First-principles data

With r2SCAN, we obtain for Ta5Al3 (Cmmm) an optical dielectric constant (real part, 633 nm) of 3.3 and an imaginary part of the dielectric function at 633 nm of 26.